First-principles data

CsCl-type RuTi was studied in r2SCAN, where its interband ε_2 at 3 eV equals 27 and its interband ε_2 at 5 eV equals 14.
Sn₂Ni₃As₂ (space group R3̄m, #166) was studied in r2SCAN, where its interband ε_2 at 0.5 eV equals 42, its interband ε_2 at 0.75 eV equals 38, its interband ε_2 at 1 eV equals 35, its interband ε_2 at 1.25 eV equals 32, its interband ε_2 at 1.5 eV equals 26 and its interband ε_2 at 2 eV equals 28.
Ir₂RuMn (space group I4/mmm, #139) was studied in r2SCAN, where its interband ε_2 at 0.5 eV equals 110, its interband ε_2 at 0.75 eV equals 72, its interband ε_2 at 1 eV equals 61, its interband ε_2 at 1.25 eV equals 56, its interband ε_2 at 1.5 eV equals 55 and its interband ε_2 at 2 eV equals 46.
SrAlAs (space group Pnma) was studied in r²SCAN+rVV10, where its interband ε_2 at 3 eV equals 14 and its interband ε_2 at 5 eV equals 7.9.
Within r2SCAN, Y4Rh7Sb6 (space group Im-3m) is found to have an interband ε_2 at 3 eV of 12 and an interband ε_2 at 5 eV of 9.0.
Within r2SCAN, Ca2Ir2ZnIn3 (space group Cm) is found to have an interband ε_2 at 3 eV of 13 and an interband ε_2 at 5 eV of 5.0.
Within r2SCAN, Zn₅LaCa₄ (space group P4/mmm, #123) is found to have an interband ε_2 at 0.5 eV of 89, an interband ε_2 at 0.75 eV of 43, an interband ε_2 at 1 eV of 21, an interband ε_2 at 1.25 eV of 15, an interband ε_2 at 1.5 eV of 13 and an interband ε_2 at 2 eV of 11.
Pd₄La₂Ge₃As (space group P4mm, #99) was studied in r2SCAN, where its interband ε_2 at 3 eV equals 8.7 and its interband ε_2 at 5 eV equals 8.6.